DFT (r2SCAN) run on tetragonal CaHf2MgP4 (P4/mmm), neutral antisite calcium on the magnesium sublattice (CaMg), 64-atom host supercell finished: mean outward shift of the defect site's first shell of neighbours = 0.086 Å, largest shift of a host atom = 0.087 Å
PET-OMat-S (machine-learned potential) run on MnP-type CrP, manganese substitutional on chromium (MnCr), 1/16 substitution finished: substitution energy = -0.09 eV
PBE+D3(BJ) run on WTeS (C2/m), sheet, 1 layer finished: ionization potential = 4.77 eV
DFT-LDA run on ZrSi2 (Cmcm), (001) surface, 7.4 Å film finished: work function = 4.52 eV [measured: ZrSi2 (Cmcm): work function 3.95 eV]
DFT-LDA run on monoclinic BaS2Sn (P2_1/c) finished: shortest distance between two atoms = 2.508 Å
DFT (PBEsol) run on Fe5PtNi4 (P4/mmm), (110) surface, 5.4 Å film (remark: doubtful) finished: spin polarisation near the Fermi level = -62.44 %
r2SCAN+rVV10 run on rhombohedral O3Y2 (R-3c) finished: calculated smallest direct gap = 5.097 eV [measured: O3Y2 (Ia-3): band gap 5.6 eV (approximate value)]
RPBE run on tetragonal AlCdInTe4 (I-4), neutral antisite aluminum on the indium sublattice (AlIn), relative to the pure elements, supercell of 35 atoms finished: defect formation energy = -0.28 eV
PBE0@PBE run on (0001)-oriented hexagonal K3P surface (P6_3/mmc), d_slab = 19.4 Å finished: electron affinity = 1.35 eV
optB88-vdW run on CdCl2-type Cl2Ni (R-3m), selenium substitutional on chlorine (SeCl), 7.14% Se-doped, under -2% (0001) epitaxial strain finished: net spin moment of the cell = 13 μB, largest spin moment on one atom = 1.418 μB
rev-vdW-DF2 run on rhombohedral Bi2GeTe4 (R-3m), freestanding sheet, 2 monolayers finished: mean distance to the nearest neighbour = 3.040 Å, height between the outermost atoms = 24.98 Å, mean spacing of the layers = 13.93 Å
revPBE run on trigonal Ga2Pt9Sn (P-3m1) finished: density of states within about 0.4 eV of the Fermi level = 0.479 states/eV per atom